Calculated properties

| Formula | Case | Functional | Result |
|---|---|---|---|
| first intermediate in the aqueous cleavage of the Si-N bond of Si(OSiH3)(NH2)2-NHSiH3 (a cluster model of silicon oxynitride) by HO2⁻ (keeping its O-O bond) | 3 further explicit waters, etchant at 1 mol/L, associative path; at this point: adduct | ωB97M-V/SMD//B3LYP-D4 | Wiberg bond index of the Si–N bond to the leaving group 0.74; q_IAO(central Si) 1.72 e; net atomic charge of the leaving N from IAO population analysis -1.17 e |
| the first intermediate in the aqueous cleavage of the Si-N bond of Si(NHSiH3)(NH2)2-NHSiH3 (a cluster model of silicon nitride) by OH⁻ with N(CH3)4⁺ | 3 further explicit waters, etchant at 1 mol/L, its parts already together, associative path; at this point: adduct | ωB97M-V/SMD//B3LYP-D4 | Wiberg bond index of the Si–N bond to the leaving group 0.71; q_IAO(central Si) 1.69 e; net atomic charge of the leaving N from IAO population analysis -1.17 e; Si-O Wiberg bond order (new bond) 0.47 |
| TS3 (Si–N bond cleavage, Si nitride model cluster Si(NH2)2(OH)-NHSiH3, aqueous HF2⁻ etchant) | 4 further explicit waters, etchant at 1 mol/L, associative path; at this point: H transfer | ωB97M-V/SMD//B3LYP-D4 | Wiberg bond index of the Si–N bond to the leaving group 0.43; q_IAO(central Si) 1.82 e; net atomic charge of the leaving N from IAO population analysis -0.97 e |
| first saddle point on the pathway for aqueous-phase Si–N cleavage by H3PO4 in a SiF3–N(SiH3)2 cluster representing silicon nitride | 2 further explicit waters, etchant at 1 mol/L, associative path; at this point: Si-O forms | ωB97M-V/SMD//B3LYP-D4 | Wiberg bond index of the Si–N bond to the leaving group 0.83; q_IAO(central Si) 2.03 e; net atomic charge of the leaving N from IAO population analysis -1.34 e; Wiberg bond index of the forming Si–O bond 0.12 |
| second transition state for H3PO4-assisted hydrolysis of the Si–N bond in the SiCN cluster model Si(OH)3-NHSi(CH3)3 in aqueous solution | 3 further explicit waters, etchant at 1 mol/L, associative path; at this point: H transfer | ωB97M-V/SMD//B3LYP-D4 | Wiberg bond index of the Si–N bond to the leaving group 0.45; q_IAO(central Si) 1.85 e; net atomic charge of the leaving N from IAO population analysis -0.91 e |
| second TS in the cleavage of the Si-N bond of Si(OH)3-NHSi(OH)3 by H3PO4 with H3O⁺ in water (cluster model of Si₃N₄) | 3 further explicit waters, etchant at 1 mol/L, its parts already together, associative path; at this point: Si-N breaks | ωB97M-V/SMD//B3LYP-D4 | Wiberg bond index of the Si–N bond to the leaving group 0.19; q_IAO(central Si) 1.90 e; net atomic charge of the leaving N from IAO population analysis -1.01 e |
| the second transition state in the aqueous cleavage of the Si-N bond of Si(NHSiH3)F2-NHSiH3 (a cluster model of silicon nitride) by F⁻ with NH4⁺ | 3 further explicit waters, etchant at 1 mol/L, its parts already together, associative path; at this point: H transfer | ωB97M-V/SMD//B3LYP-D4 | Wiberg bond index of the Si–N bond to the leaving group 0.59; q_IAO(central Si) 1.93 e; net atomic charge of the leaving N from IAO population analysis -1.04 e |
| third transition state in the aqueous cleavage of the Si-N bond of Si(NH2)2(OH)-N(SiH3)2 (a cluster model of silicon nitride) by HO2⁻ (keeping its O-O bond) | 3 further explicit waters, etchant at 1 mol/L, associative path; at this point: Si-N breaks | ωB97M-V/SMD//B3LYP-D4 | Wiberg bond index of the Si–N bond to the leaving group 0.21; q_IAO(central Si) 1.75 e; net atomic charge of the leaving N from IAO population analysis -1.17 e |
| second transition state for cleavage of the Si-N bond in the silicon nitride cluster model Si(NH2)(OH)2-N(SiH3)2 by aqueous H2F3⁻ | 3 further explicit waters, etchant at 1 mol/L, associative path; at this point: Si-F forms and H transfer | ωB97M-V/SMD//B3LYP-D4 | Wiberg bond index of the Si–N bond to the leaving group 0.64; q_IAO(central Si) 1.83 e; net atomic charge of the leaving N from IAO population analysis -1.34 e; Wiberg bond index of the forming Si–F bond 0.18 |
| 2nd TS for Si-N cleavage with OH⁻(aq) as the etching species and the Si(OH)3-N(CH3)SiH3 cluster standing in for SiCN | 3 further explicit waters, etchant at 1 mol/L, associative path; at this point: H transfer | ωB97M-V/SMD//B3LYP-D4 | Wiberg bond index of the Si–N bond to the leaving group 0.47; q_IAO(central Si) 1.83 e; net atomic charge of the leaving N from IAO population analysis -0.91 e |
| Si(NH2)F2-N(SiH3)2 cluster model of silicon nitride at the second transition state of NH3-mediated Si–N bond hydrolysis in water | 3 further explicit waters, etchant at 1 mol/L, associative path; at this point: 2 H transfers | ωB97M-V/SMD//B3LYP-D4 | Wiberg bond index of the Si–N bond to the leaving group 0.68; q_IAO(central Si) 1.86 e; net atomic charge of the leaving N from IAO population analysis -1.33 e |
| third transition state for Si–N bond breaking in silicon nitride wet etching by aqueous H3PO4 (cluster model Si(NH2)2(OH)-NHSiH3) | no further explicit waters, etchant at 1 mol/L, associative path; at this point: H transfer | ωB97M-V/SMD//B3LYP-D4 | Wiberg bond index of the Si–N bond to the leaving group 0.59; q_IAO(central Si) 1.77 e; net atomic charge of the leaving N from IAO population analysis -1.09 e |